Task: estimate the RPBE//rev-vdW-DF2 result for Al(acac)* → Al* + acac* on the Ni(111) surface (acac: acetylacetonate).
Answer: intrinsic activation energy of the surface step, from the adsorbed reactant 2.91 eV

Q: What does PBE0-D3(BJ)/SMD//B3LYP-D4 give for F⁻-induced rupture of the Si–Si bond in the model SiGe cluster SiH2(OH)-Si(SiH3)2GeH3 in water (plus 3 explicit H2O, etchant conc. 1 M, proceeding associatively) (remark: this method missed its lab check; the change with temperature is unreliable)?
A: The log₁₀(k_TST/s⁻¹) per bond (80 °C, [etchant] = 1 M) is 5.1.

Q: What does harmonic transition-state theory on optB88-vdW//rev-vdW-DF2 give for Si2H6(ads) → 2 SiH3(ads) on Mo(110) with 8.0 preadsorbed O atoms per nm² (slab cell with a surface area of 1.12 nm²) (remark: the same calculation in rev-vdW-DF2 missed its lab check on clean surfaces' barriers; the layer rearranges into a higher form than its reference, and a lower one may exist; an adsorbed state may be short-lived)?
A: The log10 of the reverse rate constant in s⁻¹ at 300 °C, per site at unit coverages is 5.9.

Q: What does ωB97M-V/C-PCM//B3LYP-D4 give for Si nitride Si-N bond cleavage by H3PO4 + H3O⁺ (Si(NH2)3-NH2 cluster, water as solvent) (associative reaction path, 1 M etchant as a preformed complex, 3 added explicit waters) (remark: this method missed its lab check)?
A: The ΔG(TS3, Si–O formation) vs. separated reactants at 25 °C is -92.1 kJ mol⁻¹, the free energy ΔG of the fourth reaction intermediate referenced to infinitely separated reactants (adduct, 25 °C) is -144.0 kJ mol⁻¹, the ΔG for forming the fifth intermediate, an adduct, from the separate reactants at 25 °C is -138.3 kJ mol⁻¹, the G_rel of intermediate 6 (adduct, 25 °C, zero at isolated reactants) is -191.4 kJ mol⁻¹, the Gibbs free energy of the fifth transition state (Si–N bond cleavage) relative to the separated reactants at 25 °C is -125.3 kJ mol⁻¹ and the ΔG(separated reactants → product complex) at 25 °C is -192.5 kJ mol⁻¹.

Task: estimate the transition-state theory on CCSD(T)//PBE0-D3(BJ) result for the gas-phase reaction AsH2(NiPr2) → AsH3 + iPrN=CMe2 (remark: not checked against measurements).
Answer: log10 of the first-order rate coefficient at the high-pressure limit, in s⁻¹, at 200 °C -13.1, log10 of the first-order rate coefficient at the high-pressure limit, in s⁻¹, at 300 °C -8.4 and log10 of the first-order rate coefficient at the high-pressure limit, in s⁻¹, at 400 °C -5.2

Task: estimate the rev-vdW-DF2 result for the reaction SiCl3N(CH3)2* → SiCl2N(CH3)2* + Cl* on Si-terminated tetragonal WSi2(112).
Answer: silicon-chlorine distance in the activated complex (bond being broken) 2.15 Å, magnitude of the imaginary vibrational wavenumber at the saddle point, slab kept rigid 106 1/cm, q_ads(TS), net Bader charge -0.40 e and ΔE_ZPE‡ for the forward reaction -0.03 eV

Task: estimate the rev-vdW-DF2//r2SCAN+rVV10 result for the reaction [C2H3N3]* + Ru(tmm)(CO)3 → [C2H3N3]Ru(tmm)(CO)2* + CO (Ru(tmm)(CO)3 = tricarbonyl(trimethylenemethane)ruthenium) at a full inhibitor layer of 1,2,4-triazole (bound by triazole → C2H3N3*; 3.8 per nm²), less one molecule per cell, on clean (0001) surface of ruthenium (in-plane cell area 1.57 nm²) (remark: not checked against measurements; the top may be a constrained point on the way into the layer).
Answer: E_TS relative to the separated reactants -0.21 eV

Q: What does DFT-r2SCAN give for Ag migration by the interstitial mechanism in monoclinic HfO2 (P21/c) (path: the lowest for long-range travel within one plane, charge +2) (remark: a rival form or path lies close; the supercell may bias an open shell's anisotropy; not checked against measurements)?
A: The ∂E_m/∂ε_biax in the (001) plane, tensile strain positive is -180 meV/% and the strain derivative of the migration barrier for uniaxial stress along [100] (tensile strain positive) is -16 meV/%.

Task: estimate the scalar-relativistic CCSD(T) result for the isolated neutral Nb–Os diatomic system (lowest-energy state found, with respect to the isolated atoms) (remark: not checked against measurements; lacks spin-orbit coupling, which matters here; less sure, as one determinant describes the pair poorly).
Answer: pair interaction energy at an interatomic distance of 1.8 Å -4.048 eV

Q: What does LAK ΔSCF on r2SCAN geometries give for an O atom (of a hydroxyl; neighbours In at 2.10 Å (which has 5 O), Ga at 2.22 Å (5 O), In at 2.28 Å (7 O); H at 1.011 Å; 1.01 Å from the defect) at interstitial H (charge -1; as a hydroxyl; nearest metals In at 2.4 Å, Zn at 2.5 Å, Ga at 2.6 Å, Zn at 2.9 Å and In at 3.0 Å) in amorphous InGaZnO4 (remark: a learned potential made the glass; the structure isn't a minimum in HSE06; it may ionize in a larger cell; metals trap two of the electrons, and in HSE06 such forms are almost never as stable as charge +1; without the cell's charged background, about 0.2 eV higher per unit of positive charge)?
A: The ΔBE(O 1s) relative to the O mean in the defect-free film is 0.61 eV.

Task: estimate the DFT-r2SCAN result for wurtzite Al0.75Sc0.25N with Ga on 16.7% of the cation sites ((0001) film at -1% biaxial strain, one quasi-random Al28Sc12Ga8N48 cell) (remark: the same calculation in r2SCAN+rVV10 missed its lab check).
Answer: piezoelectric coupling coefficient k_t^2 8.7 %

Q: What does DFT-HSE06 give for a Zn_i center in cubic C (Fd-3m) (charge state q = 0) (remark: from a small supercell, whose images affect the defect strongly)?
A: The Zn–C distance (5th nearest C atom) is 1.90 Å and the bond-stretching force constant k between Zn and its 5th closest C atom is 11.3 eV/Å².

Task: estimate the DFT-HSE06 result for Y on Si's site in 4H-SiC (P63mc) (in its lowest form at each charge) (remark: the spin is unsure; not checked against measurements).
Answer: thermodynamic transition level ε(+1/0) relative to the valence band maximum at a hydrostatic volumetric strain of -1.5% 0.238 eV, thermodynamic transition level ε(+1/0) relative to the valence band maximum at a hydrostatic volumetric strain of +1.5% 0.217 eV, ε(+1/0) − E_VBM at -2% biaxial (001) strain 0.194 eV, ε(+1/0) − E_VBM at +2% biaxial (001) strain 0.088 eV, (+1/0) charge transition level above the VBM at -1% strain under uniaxial stress along [100], most favorable defect orientation 0.167 eV and (+1/0) charge transition level above the VBM at +1% strain under uniaxial stress along [100], most favorable defect orientation 0.184 eV

Q: What does ωB97M-V//ωB97X-D3(BJ) give for gaseous RuMeF2 (name: difluoro(methyl)ruthenium)?
A: The spin multiplicity of the ground state is 4.

Q: What does optB88-vdW//rev-vdW-DF2 give for an adlayer of SiH3 on Si-terminated NiSi2(111) (1.15 nm² cell) (remark: not checked against measurements)?
A: The integral formation energy per adsorbate at 7.8 nm⁻², SiH4(g)/H2(g) references is -0.31 eV, the integral formation energy per adsorbate at 8.7 nm⁻², SiH4(g)/H2(g) references is -0.03 eV and the integral formation energy per adsorbate at 9.5 nm⁻², SiH4(g)/H2(g) references is 0.22 eV.

Q: What does ωB97X-D3(BJ) give for gaseous NbMe4⁺ (singlet, cation of: tetramethylniobium)?
A: The charge on the Nb atom from Hirshfeld population analysis (HPA) is 1.00 e and the Hirshfeld fragment charge per coordinated methyl group is 0.00 e.

Task: estimate the DFT-r2SCAN result for interstitial Pt in Ti2N (P42/mnm).
Answer: atomic magnetic moment of platinum 0.0 μ_B, Ω_rel 16.7 Å^3, minimum Pt-Ti distance 2.33 Å and minimum Pt-N distance 2.69 Å

Q: What does r2SCAN-D4//PBE0-D3(BJ) give for the gas-phase reaction Zn(NEtMe)2 + NH3 → Zn(NH2)(NEtMe) + HNEtMe (remark: not checked against measurements)?
A: The reaction enthalpy ΔH_r at T = 298 K is -0.3 kJ mol⁻¹.

Task: estimate the r2SCAN+rVV10 result for MoF6/a-Si3N4 (4.3 NH2 nm⁻², 4.3 NH nm⁻²) (coverage 0.86 per nm², reacted: split into MoF5 (on N) and F (on Si), 1 Mo-F bond opened) (remark: not checked against measurements; one small patch, and a learned potential made the glass; the surface is metastable, as it has a lower form; other products may be lower).
Answer: adsorption energy of the reacted state relative to the gas-phase molecule (negative if exothermic) -3.41 eV

Task: estimate the PBE0-D3(BJ) result for the gas-phase reaction GeMe3(OEt) → GeMe2(OEt) + Me.
Answer: r(Ge-C), leaving ligand, reactant geometry 1.946 Å, cumulative Wiberg-Mayer bond order of the leaving ligand to the remaining fragment 0.88, relaxed stretching force constant of the bond being broken 258 N/m, Bader fragment charge of the leaving ligand before dissociation -0.39 e and unrelaxed electronic dissociation energy 374 kJ mol⁻¹

Task: estimate the transition-state theory on r2SCAN+rVV10 (no better than guessing on published processes) result for the initial uptake of MoOF4 after the inhibitor bis(dimethylamino)dimethylsilane (100 Pa; a layer with a one-molecule gap in each cell wherever it stays) on pristine Mo(110) compared with an amorphous Si3N4 surface carrying 4.3 NH2 and 4.3 NH groups per nm² (under 10 Pa of precursor) (remark: this method missed its lab check on sticking probabilities; first steps on ideal surfaces, not a film's selectivity; one patch of a glass that a learned potential made; the slab has a lower form; this approach missed its lab check on selectivity; uptake on Mo(110) is rough).
Answer: log10 of the relative uptake rate on Mo(110) versus Si3N4 at 250 °C 0.0, log10 of the relative uptake rate on Mo(110) versus Si3N4 at 400 °C 0.0 and log10 of the relative uptake rate on Mo(110) versus Si3N4 at 550 °C 0.1

Task: estimate the RPBE//rev-vdW-DF2 result for the reaction Ru(C6H6)(chd)* → Ru(C6H6)* + chd* on Ru/Si-terminated CsCl-type RuSi(110) (chd: 1,3-cyclohexadiene) (remark: only an estimate, as no saddle converged).
Answer: apparent activation energy relative to the gas-phase reactant 3.63 eV

Q: What does DFT-PBEsol give for layered hexagonal AlN alloyed with Y (16.7% of the cation sublattice), flat layers imposed (in-plane cell vectors of the wurtzite phase's (0001) plane scaled by 0% biaxial strain, one special quasi-random Al40Y8N48 cell) (remark: not checked against measurements)?
A: The lattice parameter a is 3.230 Å and the lattice constant c is 4.628 Å.

Q: What does DFT-HSE06 give for one N atom replacing one O atom in amorphous In-Ga-Zn oxide (In:Ga:Zn atomic ratio 2:2:1) (on a host O site, original nearest neighbours Ga (1.85 Å), Ga (1.86 Å) and In (2.25 Å)) (remark: a learned potential made the glass; not checked against measurements, and a related check on crystals missed; a single hole may be bound too weakly; one site in one model)?
A: The (1+/0) thermodynamic transition level below the conduction band edge is 1.16 eV, the (0/1-) thermodynamic transition level below the conduction band edge is 0.56 eV, the (1+/0) thermodynamic transition level above the valence band edge is 1.29 eV and the (0/1-) thermodynamic transition level above the valence band edge is 1.89 eV.